- Y2O3 (space group P21/m): hybrid DFT (HSE06) calculated smallest valence-to-conduction band separation at the same k-point 4.34 eV, calculated band gap including spin-orbit coupling 4.34 eV [measured: Y2O3 (Ia-3): band gap = 5.7 eV; Y2O3 (cubic, Ia-3): band gap = 5.6 eV]
- NaCaYH6 (space group P-6, hexagonal): DFT (r2SCAN) average Bader volume of Na 9.3 Å^3, average Bader volume of Ca 13.1 Å^3, average Bader volume of Y 14.3 Å^3, average Bader volume of H 10.9 Å^3
- USe2I2 (space group P-1, triclinic): r²SCAN+rVV10 me* 16.00 mₑ
- Nb6RuIr (space group Pm-3, cubic): DFT (r2SCAN) ε2^inter(0.5 eV) 51, ε2^inter(0.75 eV) 76, ε2^inter(1 eV) 71, ε2^inter(1.25 eV) 49, ε2^inter(1.5 eV) 46, ε2^inter(2 eV) 37
- Cs2Ni3PdF12 (space group R-3m, rhombohedral): r²SCAN+U atomic volume 15.5 Å³/atom
- SrMnRuP2 (space group I-4m2, tetragonal): DFT (r2SCAN) absolute value of the nuclear quadrupole coupling constant of manganese 24.5 MHz, maximum manganese nuclear quadrupole resonance (NQR) frequency 6.55 MHz, electric field gradient Vzz at Ru 3.77 ×10²¹ V/m², asymmetry parameter η of the Ru EFG tensor 0.33, absolute value of the nuclear quadrupole coupling constant of ruthenium 42.0 MHz, maximum ruthenium nuclear quadrupole resonance (NQR) frequency 12.3 MHz
- Hf6NbZn5 (space group Immm, orthorhombic): DFT (r2SCAN) CIELAB lightness L* 78, CIELAB red-green coordinate a* 0.00, CIELAB b* 0.00, C* value in CIELAB color space 1
- MgCd3S4 (space group P-43m): r²SCAN+rVV10 electric field gradient Vzz at Mg 0.00 ×10²¹ V/m², electric field gradient Vzz at Cd 1.58 ×10²¹ V/m², asymmetry parameter η of the Cd EFG tensor 0.00, electric field gradient Vzz at S -2.78 ×10²¹ V/m², asymmetry parameter η of the S EFG tensor 0.00, absolute value of the nuclear quadrupole coupling constant of sulfur 4.66 MHz